Simulation summary

Q: What does rev-vdW-DF2 give for the reaction Rh(acac)(cod)* → Rh(CH3C(O)CHC(CH2)O)(cod)* + H* on Rh(211) precovered with 7.9 O per nm² (1.78 nm² cell, acac: acetylacetonate, cod: 1,5-cyclooctadiene) (remark: this method missed its lab check on clean surfaces' barriers; the clean surface was searched harder than the layer; it binds differently on the clean surface)?
A: The coverage-induced shift of the transition-state energy from its clean-surface value, both relative to the gas phase is 2.86 eV.

Q: What does HSE06 ΔSCF on r²SCAN+rVV10 geometries give for a C atom (bonded to 3 H and O; C-O 1.48 Å) of intact adsorbed SiPh(OMe)3 on dried a-SiO2 with strained, exposed Si atoms and 1.4 free OH groups per nm² (adsorbed at a surface density of 0.69 × 10¹⁴ per cm²) (remark: not checked against measurements; one small patch, and a learned potential made the glass; the surface is metastable, as it has a lower form; at best metastable, as a reacted form is lower)?
A: The core-level C 1s binding-energy shift (relative to C bonded to 3 H and O in gaseous SiPh(OMe)3, 1.42 Å from its heavy neighbour) is 0.86 eV.

Task: estimate the r²SCAN result for the gallium vacancy in cubic GaSb (in the q = -3 charge state) (remark: such values missed their lab check, which had only other elements; one k-point can split like atoms by about 0.3 eV).
Answer: mean initial-state Sb 3d binding energy shift of 4 atoms at 2.3 Å from the defect centre, relative to the pristine crystal -1.05 eV and mean initial-state Ga 2p binding energy shift of 12 atoms at 4.2 Å from the defect centre, relative to the pristine crystal -0.65 eV

Task: estimate the r²SCAN+rVV10 result for a C atom (in a molecule with no bond to the surface; bonded to 2 H, C and Ru; one of 2 alike) of intact adsorbed (2,4-dimethylpentadienyl)(ethylcyclopentadienyl)ruthenium on NH2- and NH-covered beta-phase Si3N4(0001) (6.0 and 6.0 per nm², respectively) (adsorbed at a surface density of 0.67 × 10¹⁴ per cm²).
Answer: distance from C to its nearest bonded H neighbour 1.08 Å, largest bonded C–H distance 1.09 Å, C–C bond length 1.43 Å, interatomic distance between bonded C and Ru atoms 2.17 Å and height along the surface normal, measured from the adsorbate-free slab's topmost heavy atom 3.1 Å

Task: estimate the r²SCAN result for an O atom (bonded to 3 In and 1 Ga; 3.51 Å from the defect) at an O vacancy with one H 3.3 Å away (charge -1; as H on metal; the missing O was bonded to 2 In and 2 Zn; the metals nearest to the vacant site are In at 1.6 Å, Zn at 1.8 Å, Zn at 2.0 Å, Zn at 2.3 Å and Zn at 3.6 Å) in amorphous In-Ga-Zn-O (In:Ga:Zn = 5:1:6) (remark: not checked against measurements; a learned potential made the glass; it may ionize in a larger cell; metals trap two of the electrons, and in HSE06 such forms are almost never as stable as charge +1; without the cell's charged background, about 0.2 eV higher per unit of positive charge; with the core hole its sign may differ).
Answer: initial-state O 1s binding energy relative to the average for oxygen in the defect-free film 0.29 eV and O 1s binding energy shift in the initial-state approximation, relative to the same atom without the defect -0.23 eV

Q: What does r²SCAN give for a zirconium interstitial in m-ZrO2 (total spin moment of 0 μB in the 0 charge state and 1 μB in the -1 charge state, with a metastable structure in the 0 charge state) (remark: such values missed their lab check)?
A: The lattice relaxation energy in charge state 0, starting from the relaxed structure of charge state -1 is 0.67 eV.

Q: What does ωB97M-V//r²SCAN+rVV10 give for the reaction Ca(tfac)* + Htfac(g) → Ca(tfac)2* + H* (on O) (tfac = trifluoroacetylacetonate) at a top Ca atom (originally bonded to 5 O) on clean CaO(100) (lateral cell area of 1.37 nm²) (remark: not checked against measurements)?
A: The reaction energy for uptake of the ligand is -2.61 eV.

Task: estimate the rev-vdW-DF2//r²SCAN+rVV10 result for the etch step *Al + *NH2 + HBr(g) → *Al-Br + NH3(g) (HBr turning NH2 into NH3; once the site has reacted with 1 HBr) on (10-10) face of AlN with one F adsorbed on each topmost Al site and one H on each topmost N site (periodic slab with a lateral area of 0.93 nm²) (remark: not checked against measurements; a higher saddle may lie on the way; a lower path may exist; includes a rearrangement after desorption; includes the relief of any strain from the step before; the reference surface relaxed to a lower form; the saddle covers only a later part of the step).
Answer: overall barrier height (greatest energy of any state above any preceding one, desorption steps included) 2.87 eV

Task: estimate the r²SCAN result for an O atom (of a hydroxyl; neighbours Zn at 2.02 Å (which has 4 O), Zn at 2.06 Å (5 O), Zn at 2.06 Å (4 O); H at 0.975 Å; 0.97 Å from the defect) at interstitial H (charge +1; as a hydroxyl; nearest metals Zn at 2.4 Å, Zn at 2.4 Å, Zn at 2.5 Å, Zn at 2.6 Å and Zn at 2.8 Å) in amorphous ternary oxide containing gallium and zinc in a mole ratio of 1 to 5 (remark: such values missed their lab check; a learned potential made the glass; includes a lasting rearrangement of the glass).
Answer: ¹⁷O quadrupole coupling constant (C_Q) -5.96 MHz and quadrupolar asymmetry parameter η_Q 0.17

Q: What does r²SCAN+rVV10 give for the reaction Si-H + H2 → Si-H + H2 of one molecule with one Si-H bond in hydrogenated silicon-rich silicon nitride (SRN, a-SiN:H, H atomic fraction 13%) represented by Si52N56H16 (one 1.48 Å bond chosen for a low-energy final state, first coordination shell 2 H + 2 N around the attacked Si and 1 Si around the leaving H) (remark: this method missed its lab check on reaction energies; the glass is a bond-switching model; an exchange, so it measures only a rearrangement of the glass)?
A: The reaction free energy (25 °C, 1 bar of each gas, by-product in the gas phase) is 0.00 eV, the reaction free energy (400 °C, 1 bar of each gas, by-product in the gas phase) is 0.00 eV and the reaction free energy (900 °C, 1 bar of each gas, by-product in the gas phase) is 0.00 eV.

Task: estimate the rev-vdW-DF2 result for Al(N(CH3)3) adsorbed on Al/Cu-terminated η2-CuAl(001) (axes b < c < a).
Answer: q_Bader(ads) 0.52 e, change in work function due to adsorption of one adsorbate per 1.23 nm² -1.22 eV and largest harmonic frequency of the adsorbed species 3038 cm-1

Q: What does HSE06 give for Si in place of C close to the boundary between the Al2O3 film and the 4H-SiC(0001) substrate (4H-SiC(000-1) C face against Al2O3, interface 2, 3.2 Å into the 4H-SiC, 4 Si nearest neighbours) (remark: one site in one model; this method missed its lab check)?
A: The E(+1/0) − E_V in terms of the 4H-SiC valence band edge is 0.35 eV, the energy of the 4H-SiC CBM above the +1/0 transition level is 2.78 eV, the E(+1/0) − E_V, with E_V of amorphous Al2O3 is 2.86 eV, the trap depth below the conduction band of amorphous Al2O3, +1/0 transition is 2.57 eV, the E(0/-2) − E_V in terms of the 4H-SiC valence band edge is 2.39 eV and the energy of the 4H-SiC CBM above the 0/-2 transition level is 0.74 eV.